DFT results

DFT-HSE06 gives an O vacancy with added NH near the interface of amorphous SiO₂ on amorphous InGaZnO₄ (0.3 Å into the amorphous SiO2 from interface 1) (remark: one site in one model; the passivant doesn't stay bonded at the defect) a total spin moment in charge state +3 of 1 μ_B and a Hirshfeld spin moment of the N atom carrying the most spin, charge state +3 of 0.43 μ_B.
DFT-HSE06 gives V_P near the interface of pseudomorphic In₀.₅Ga₀.₅P on GaAs(001) (0.7 Å into the In0.5Ga0.5P from interface 1, at a site bonded to 3 Ga + 1 In) (remark: one site in one model) a total spin moment in charge state +2 of 1 μ_B, a minimum Ga-In distance across the vacancy (q = +2) of 4.12 Å and a Hirshfeld spin moment of the In atom carrying the most spin, charge state +2 of 0.36 μ_B.
DFT-HSE06 predicts that C on N's site with added H near the interface of Al2O3 on GaN(0001) (1.5 Å into the GaN from interface 1, the Ga face, (0001), of GaN against Al2O3) (remark: one site in one model; its depth differs with its charge) has a total spin moment in charge state +4 of 0.00 μ_B.
DFT-HSE06 gives interstitial H near the interface of HfO2 on GaAs(110) (6.2 Å into the GaAs from interface 2, the lower (110) face of GaAs against HfO2, bonded to 1 As + 1 Ga at charge +1, bonded to 1 Ga at charge -1) (remark: one site in one model) a total spin moment in charge state -1 of 0.00 μ_B, a nearest-neighbour distance of the H atom (H–Ga), q = -1 of 1.654 Å and a net atomic charge on the H atom from IAO population analysis, charge state -1 of -0.19 e.
DFT-HSE06 gives an adjacent Fe-on-Mo and O-on-S substitution pair in suspended monolayer 2H-MoS₂ (remark: may be a broken-symmetry spin state; such sites, shapes and spins missed their lab check) a total magnetic moment (spin only) in charge state +1 of 1 μ_B, a total magnetic moment (spin only) in charge state 0 of 2 μ_B and a total magnetic moment (spin only) in charge state -1 of 3 μ_B.
DFT-HSE06 gives interstitial In near the interface of amorphous Al2O3 on amorphous InGa3Zn2O8 (4.9 Å into the amorphous Al2O3 from interface 2, bonded to 5 O at charge +3, bonded to 2 O at charge +1) (remark: one site in one model; the defect moves or rebonds away from this site) a total spin moment in charge state +3 of 0.00 μ_B, a nearest-neighbour distance of the In atom (In–O), q = +3 of 2.039 Å and a net atomic charge on the In atom from IAO population analysis, charge state +3 of 1.38 e.
HSE06+D3(BJ) gives (V_O + H) near the interface of monolayer WSe₂ with an overlying amorphous Al₂O₃ film (1.7 Å into the amorphous Al2O3 from interface 1) (remark: one site in one model) a total spin moment in charge state +1 of 0.00 μ_B, a nearest-neighbour distance of the H atom (H–Al), q = +1 of 1.651 Å and a net atomic charge on the H atom from IAO population analysis, charge state +1 of -0.25 e.
HSE06+D3(BJ) gives the W_Hf defect near the amorphous HfO₂/1L WS₂ interface (5.7 Å into the amorphous HfO2 from interface 1, at a site bonded to 6 O) (remark: one site in one model) a total spin moment in charge state +2 of 0.00 μ_B, a nearest-neighbour distance of the W atom (W–O), q = +2 of 1.759 Å and a net atomic charge on the W atom from IAO population analysis, charge state +2 of 2.05 e.
DFT-HSE06 gives an O vacancy with added 2 H near the interface of monoclinic HfO2(001) on amorphous SiO2 (2.0 Å into the amorphous SiO2 from interface 1) (remark: one site in one model) a total spin moment in charge state +2 of 0.00 μ_B.
DFT-HSE06 gives arsenic on the gallium site near the interface of Al₂O₃ on cation-terminated In₀.₅Ga₀.₅As(001) (0.6 Å into the In0.5Ga0.5As from interface 1, the upper cation-terminated (001) face of In0.5Ga0.5As against Al2O3, at a site bonded to 2 As + 2 O) (remark: one site in one model) a total spin moment in charge state +1 of 1 μ_B, a nearest-neighbour distance of the As atom (As–O), q = +1 of 1.725 Å, a net atomic charge on the As atom from IAO population analysis, charge state +1 of 1.02 e and a Hirshfeld spin moment of the As atom carrying the most spin, charge state +1 of 0.41 μ_B.
DFT-HSE06 predicts that a V_O–2H complex near the o-Hf₀.₅Zr₀.₅O₂(100)/a-Al₂O₃ interface (0.7 Å into the amorphous Al2O3 from interface 1) (remark: one site in one model) has a total spin moment in charge state +2 of 0.00 μ_B.
HSE06+D3(BJ) gives W on Hf's site near the interface of amorphous HfO2 on monolayer WSe2 (2.7 Å into the amorphous HfO2 from interface 1, at a site bonded to 7 O) (remark: one site in one model) a total spin moment in charge state +1 of 1 μ_B, a nearest-neighbour distance of the W atom (W–O), q = +1 of 1.875 Å, a net atomic charge on the W atom from IAO population analysis, charge state +1 of 1.84 e and a Hirshfeld spin moment of the W atom carrying the most spin, charge state +1 of 0.78 μ_B.
DFT-HSE06 predicts that Mg_Ga with added H near the a-HfO₂/a-InGaZnO₄ interface (3.1 Å into the amorphous InGaZnO4 from interface 1) (remark: one site in one model) has a total spin moment in charge state +1 of 1 μ_B and a Hirshfeld spin moment of the O atom carrying the most spin, charge state +1 of 0.64 μ_B.
DFT-HSE06 gives substitutional Ga on an Hf site near the amorphous HfO₂/amorphous In₃GaZn₂O₈ interface (0.1 Å into the amorphous In3GaZn2O8 from interface 1, at a site bonded to 6 O) (remark: one site in one model) a total spin moment in charge state 0 of 1 μ_B, a nearest-neighbour distance of the Ga atom (Ga–O), q = 0 of 1.889 Å, a net atomic charge on the Ga atom from IAO population analysis, charge state 0 of 1.03 e and a Hirshfeld spin moment of the O atom carrying the most spin, charge state 0 of 0.55 μ_B.
DFT-HSE06 predicts that F on N's site with added H near the interface of Si3N4 on the polar faces of GaN (1.2 Å into the GaN from interface 1, the Ga face, (0001), of GaN against Si3N4) (remark: one site in one model; its rebonding leaves an atom further out short of a bond) has a total spin moment in charge state -1 of 0.00 μ_B.
DFT-HSE06 predicts that the Si_2O≡Si• dangling bond with added NH₂, near the HfO₂/Si(001) interface (0.6 Å into the Si from interface 2, the lower (001) face of Si against HfO2) (remark: one site in one model; the passivant also bonds to other atoms; its depth differs with its charge) has a total spin moment in charge state 0 of 0.00 μ_B.